Within LAK on r²SCAN geometries, an O atom (bonded to 3 In and 1 Ga at 2.00 to 2.26 Å) in low-density non-crystalline InGaZnO4 (mass density 5.53 g/cm³) (quenched structure 3, no defects) (remark: such values missed their lab check; a learned potential made the glass) is found to have a C_Q(¹⁷O) of -2.42 MHz.